Calculated properties

According to DFT-r2SCAN, monoclinic Ca8AuGa2 [C2/m] (remark: metallic, and in good metals electrons carry most of the heat) has a bulk over shear modulus of 1.65, a longitudinal sound speed of 3.98 km/s, a transverse sound speed of 2.31 km/s, a mean sound speed of 2.56 km/s, a Debye temperature of 244 K and a minimum lattice thermal conductivity of 0.49 W/(m K). According to DFT-r2SCAN, trigonal U2AsN2 [P-3m1] (remark: metallic, and in good metals electrons carry most of the heat) has a bulk over shear modulus of 1.69, a longitudinal sound speed of 4.63 km/s, a transverse sound speed of 2.66 km/s, a mean sound speed of 2.96 km/s, a Debye temperature of 340 K and a minimum lattice thermal conductivity of 0.83 W/(m K). According to r²SCAN+rVV10, monoclinic InSb2Se [C2/m] has a bulk over shear modulus of 1.42, a longitudinal sound speed of 2.37 km/s, a transverse sound speed of 1.43 km/s, a mean sound speed of 1.58 km/s, a Debye temperature of 149 K and a minimum lattice thermal conductivity of 0.29 W/(m K). According to DFT-r2SCAN, cubic Nb6RuIr [Pm-3] (remark: metallic, and in good metals electrons carry most of the heat) has a bulk over shear modulus of 2.25, a longitudinal sound speed of 5.91 km/s, a transverse sound speed of 3.12 km/s, a mean sound speed of 3.49 km/s, a Debye temperature of 404 K and a minimum lattice thermal conductivity of 1.0 W/(m K). According to r²SCAN+U, MgMnAsO6 [P-31c] (remark: metallic, and in good metals electrons carry most of the heat) has a bulk over shear modulus of 2.14, a longitudinal sound speed of 7.21 km/s, a transverse sound speed of 3.87 km/s, a mean sound speed of 4.32 km/s, a Debye temperature of 599 K and a minimum lattice thermal conductivity of 1.8 W/(m K). According to r²SCAN+rVV10, La3InSe6 [Cmc21] has a bulk over shear modulus of 2.41, a longitudinal sound speed of 3.80 km/s, a transverse sound speed of 1.96 km/s, a mean sound speed of 2.20 km/s, a Debye temperature of 211 K and a minimum lattice thermal conductivity of 0.45 W/(m K). At the r²SCAN+rVV10 level, hexagonal SnSeS [P63mc] shows a bulk over shear modulus of 1.55, a longitudinal sound speed of 3.51 km/s, a transverse sound speed of 2.06 km/s, a mean sound speed of 2.29 km/s, a Debye temperature of 234 K and a minimum lattice thermal conductivity of 0.50 W/(m K). According to DFT-r2SCAN, rhombohedral Hf3Fe8Zn [R3m] (remark: metallic, and in good metals electrons carry most of the heat) has a bulk over shear modulus of 1.98, a longitudinal sound speed of 4.78 km/s, a transverse sound speed of 2.63 km/s, a mean sound speed of 2.93 km/s, a Debye temperature of 362 K and a minimum lattice thermal conductivity of 0.96 W/(m K). At the DFT-r2SCAN level, tetragonal Mg30CdZnO32 [P4/mmm] shows a bulk over shear modulus of 1.31, a longitudinal sound speed of 9.28 km/s, a transverse sound speed of 5.71 km/s, a mean sound speed of 6.30 km/s, a Debye temperature of 887 K and a minimum lattice thermal conductivity of 2.6 W/(m K). At the DFT-r2SCAN level, orthorhombic NdNiGa2 [Cmmm] (remark: metallic, and in good metals electrons carry most of the heat) shows a bulk over shear modulus of 1.78, a longitudinal sound speed of 4.77 km/s, a transverse sound speed of 2.70 km/s, a mean sound speed of 3.00 km/s, a Debye temperature of 336 K and a minimum lattice thermal conductivity of 0.80 W/(m K). At the DFT-r2SCAN level, orthorhombic NbRu6Al5 [Cmmm] (remark: metallic, and in good metals electrons carry most of the heat) shows a bulk over shear modulus of 1.95, a longitudinal sound speed of 6.76 km/s, a transverse sound speed of 3.73 km/s, a mean sound speed of 4.16 km/s, a Debye temperature of 517 K and a minimum lattice thermal conductivity of 1.4 W/(m K). According to DFT-r2SCAN, orthorhombic Sr8MgIn2 [Immm] (remark: metallic, and in good metals electrons carry most of the heat) has a bulk over shear modulus of 1.57, a longitudinal sound speed of 3.09 km/s, a transverse sound speed of 1.81 km/s, a mean sound speed of 2.01 km/s, a Debye temperature of 172 K and a minimum lattice thermal conductivity of 0.31 W/(m K). According to DFT-r2SCAN, rhombohedral Ba6PtAu2Zn [R3] (remark: metallic, and in good metals electrons carry most of the heat) has a bulk over shear modulus of 2.33, a longitudinal sound speed of 2.32 km/s, a transverse sound speed of 1.22 km/s, a mean sound speed of 1.36 km/s, a Debye temperature of 115 K and a minimum lattice thermal conductivity of 0.21 W/(m K). According to DFT-r2SCAN, tetragonal HfRu2IrB [P4/mmm] (remark: metallic, and in good metals electrons carry most of the heat) has a bulk over shear modulus of 1.60, a longitudinal sound speed of 5.95 km/s, a transverse sound speed of 3.48 km/s, a mean sound speed of 3.86 km/s, a Debye temperature of 479 K and a minimum lattice thermal conductivity of 1.3 W/(m K). At the DFT-r2SCAN level, Pb4Zn2Si3O11(SO4) [P21] shows a bulk over shear modulus of 2.02, a longitudinal sound speed of 3.85 km/s, a transverse sound speed of 2.10 km/s, a mean sound speed of 2.34 km/s, a Debye temperature of 287 K and a minimum lattice thermal conductivity of 0.76 W/(m K). According to DFT-r2SCAN, orthorhombic Sc4Sb3Se [Pmm2] (remark: metallic, and in good metals electrons carry most of the heat) has a bulk over shear modulus of 1.61, a longitudinal sound speed of 5.03 km/s, a transverse sound speed of 2.93 km/s, a mean sound speed of 3.25 km/s, a Debye temperature of 332 K and a minimum lattice thermal conductivity of 0.71 W/(m K). According to r²SCAN+U, Ba2CrMoO6 [I4/mmm] has a bulk over shear modulus of 1.66, a longitudinal sound speed of 6.76 km/s, a transverse sound speed of 3.91 km/s, a mean sound speed of 4.34 km/s, a Debye temperature of 551 K and a minimum lattice thermal conductivity of 1.5 W/(m K). According to DFT-r2SCAN, hexagonal Sc3Ru3GeP2 [P-62m] (remark: metallic, and in good metals electrons carry most of the heat) has a bulk over shear modulus of 1.82, a longitudinal sound speed of 6.73 km/s, a transverse sound speed of 3.79 km/s, a mean sound speed of 4.22 km/s, a Debye temperature of 505 K and a minimum lattice thermal conductivity of 1.3 W/(m K). According to DFT-r2SCAN, orthorhombic Y2Ti2O7 [Cmc21] has a bulk over shear modulus of 3.21, a longitudinal sound speed of 6.73 km/s, a transverse sound speed of 3.16 km/s, a mean sound speed of 3.55 km/s, a Debye temperature of 465 K and a minimum lattice thermal conductivity of 1.4 W/(m K). At the r²SCAN+rVV10 level, monoclinic CH3N4NaO2 [P21/c] shows a bulk over shear modulus of 2.22, a longitudinal sound speed of 5.02 km/s, a transverse sound speed of 2.66 km/s, a mean sound speed of 2.97 km/s, a Debye temperature of 416 K and a minimum lattice thermal conductivity of 1.3 W/(m K). According to DFT-r2SCAN, tetragonal MgPd3Al2 [P4/mmm] (remark: metallic, and in good metals electrons carry most of the heat) has a bulk over shear modulus of 2.48, a longitudinal sound speed of 5.25 km/s, a transverse sound speed of 2.69 km/s, a mean sound speed of 3.01 km/s, a Debye temperature of 365 K and a minimum lattice thermal conductivity of 0.98 W/(m K). According to r²SCAN+rVV10, rhombohedral CdAlAsSe [R3m] has a bulk over shear modulus of 2.33, a longitudinal sound speed of 4.58 km/s, a transverse sound speed of 2.39 km/s, a mean sound speed of 2.68 km/s, a Debye temperature of 272 K and a minimum lattice thermal conductivity of 0.61 W/(m K). At the r²SCAN+rVV10 level, tetragonal Y5SnBi4 [I4/m] (remark: metallic, and in good metals electrons carry most of the heat) shows a bulk over shear modulus of 2.03, a longitudinal sound speed of 3.64 km/s, a transverse sound speed of 1.98 km/s, a mean sound speed of 2.21 km/s, a Debye temperature of 210 K and a minimum lattice thermal conductivity of 0.43 W/(m K). According to DFT-r2SCAN, orthorhombic Ti2IrGa [Cmmm] (remark: metallic, and in good metals electrons carry most of the heat) has a bulk over shear modulus of 2.21, a longitudinal sound speed of 5.42 km/s, a transverse sound speed of 2.88 km/s, a mean sound speed of 3.22 km/s, a Debye temperature of 387 K and a minimum lattice thermal conductivity of 1.0 W/(m K). At the r²SCAN+rVV10 level, cubic ordered CdTe0.25Se0.75 [P-43m] shows a bulk over shear modulus of 3.61, a longitudinal sound speed of 3.50 km/s, a transverse sound speed of 1.58 km/s, a mean sound speed of 1.78 km/s, a Debye temperature of 171 K and a minimum lattice thermal conductivity of 0.38 W/(m K). In experiments on Mg2GeO4 (Fd-3m), the longitudinal speed of sound is 8.54 km/s (spinel, polycrystal) and the transverse speed of sound is 4.9 km/s (spinel, polycrystal). At the DFT-r2SCAN level, Mg2GeO4 [Fd-3m] shows a bulk over shear modulus of 1.62, a longitudinal sound speed of 8.58 km/s, a transverse sound speed of 4.99 km/s, a mean sound speed of 5.53 km/s, a Debye temperature of 764 K and a minimum lattice thermal conductivity of 2.2 W/(m K). At the DFT-r2SCAN level, orthorhombic TiAlGe [Cmcm] (remark: metallic, and in good metals electrons carry most of the heat) shows a bulk over shear modulus of 1.41, a longitudinal sound speed of 6.65 km/s, a transverse sound speed of 4.01 km/s, a mean sound speed of 4.43 km/s, a Debye temperature of 527 K and a minimum lattice thermal conductivity of 1.3 W/(m K). According to DFT-r2SCAN, half-Heusler HfIrSb has a bulk over shear modulus of 2.16, a longitudinal sound speed of 4.58 km/s, a transverse sound speed of 2.45 km/s, a mean sound speed of 2.74 km/s, a Debye temperature of 296 K and a minimum lattice thermal conductivity of 0.70 W/(m K). According to DFT-r2SCAN, tetragonal Ca2NbIr4Ge3 [P-4m2] (remark: metallic, and in good metals electrons carry most of the heat) has a bulk over shear modulus of 2.84, a longitudinal sound speed of 4.53 km/s, a transverse sound speed of 2.22 km/s, a mean sound speed of 2.49 km/s, a Debye temperature of 281 K and a minimum lattice thermal conductivity of 0.72 W/(m K). According to r²SCAN+rVV10, monoclinic C8H7KO2S [P21/c] has a bulk over shear modulus of 2.09, a longitudinal sound speed of 3.87 km/s, a transverse sound speed of 2.09 km/s, a mean sound speed of 2.34 km/s, a Debye temperature of 312 K and a minimum lattice thermal conductivity of 0.90 W/(m K). At the DFT-r2SCAN level, monoclinic Mg2Ni2Ga [C2/c] (remark: metallic, and in good metals electrons carry most of the heat) shows a bulk over shear modulus of 2.15, a longitudinal sound speed of 5.27 km/s, a transverse sound speed of 2.82 km/s, a mean sound speed of 3.15 km/s, a Debye temperature of 380 K and a minimum lattice thermal conductivity of 1.0 W/(m K). At the DFT-r2SCAN level, orthorhombic Yb2In [Pnma] (remark: metallic, and in good metals electrons carry most of the heat) shows a bulk over shear modulus of 1.71, a longitudinal sound speed of 2.69 km/s, a transverse sound speed of 1.54 km/s, a mean sound speed of 1.71 km/s, a Debye temperature of 166 K and a minimum lattice thermal conductivity of 0.34 W/(m K).